Ga3AlP4 [P-4m2], (001) in-plane biaxial strain of +1.5%, no out-of-plane cell relaxation | LAK | theoretical smallest valence-to-conduction band gap at the same k-point: 2.307 eV
GaAl4P5 [I-4] | DD-PBE0 | theoretical smallest valence-to-conduction band gap at the same k-point: 2.790 eV